formula  space group  case  theory  remark  result
NbMo  Pm$\bar{3}$m  -  GGA-PBEsol  -  electronic density of states near the Fermi level (within about 0.2 eV) 0.562 states/eV per atom; average Fermi velocity 8.703 10⁵ m/s; relative energy E$_{rel}$ (reference: Imm2 structure) -27.53 meV per atom
Y$_2$CrMoCSi$_2$  Cm  -  HSE12+SOC  -  electronic density of states near the Fermi level (within about 0.2 eV) 0.152 states/eV per atom
HfVMo2N4  P3m1  +1% biaxial strain in the (0001) plane  r²SCAN  doubtful: the average over energy may be far from the value at the Fermi level itself, and can even change the other way  electronic density of states near the Fermi level (within about 0.2 eV) 0.458 states/eV per atom
SrPdSb  P6$_3$/mmc  -  GGA-PBEsol  -  electronic density of states near the Fermi level (within about 0.2 eV) 0.909 states/eV per atom; Hill shear modulus 23.38 GPa; Hill-averaged Young's modulus 62.10 GPa; C$_{11}$ 122.7 GPa; C$_{12}$ 83.40 GPa; C$_{13}$ 35.05 GPa
Ni$_2$RuTaO$_6$  R3  -  r²SCAN  doubtful  electronic density of states near the Fermi level (within about 0.2 eV) 0.479 states/eV per atom
1T'-TaTe$_2$  C2/m  at p = 3 GPa  rev-vdW-DF2  -  electronic density of states near the Fermi level (within about 0.2 eV) 0.367 states/eV per atom
quaternary Heusler MnRhCoSn  -  -  TPSS  -  electronic density of states near the Fermi level (within about 0.2 eV) 0.281 states/eV per atom; average Fermi velocity 6.388 10⁵ m/s; near-E$_F$ spin polarization 78.63 %; largest single-site spin moment (m$_{max}$) 3.460 μ_B
TaV$_2$  Cmmm  -  r²SCAN  -  electronic density of states near the Fermi level (within about 0.2 eV) 1.514 states/eV per atom
TiPtGeSi  Pmn2$_1$  -  optPBE-vdW  -  electronic density of states near the Fermi level (within about 0.2 eV) 0.486 states/eV per atom
Ti2FePt  P4/mmm  -  r²SCAN+SOC  -  electronic density of states near the Fermi level (within about 0.2 eV) 0.811 states/eV per atom
YTe  P$\bar{6}$m2  -  HISS  -  electronic density of states near the Fermi level (within about 0.2 eV) 1.139 states/eV per atom; average Fermi velocity 3.296 10⁵ m/s
Au$_6$BBi$_2$  Fm$\bar{3}$m  using the Pd$_6$BBi$_2$ cell parameters  TM  -  electronic density of states near the Fermi level (within about 0.2 eV) 0.331 states/eV per atom